spinel CdY2Se4 / r2SCAN+rVV10 / volume 28 Å3/atom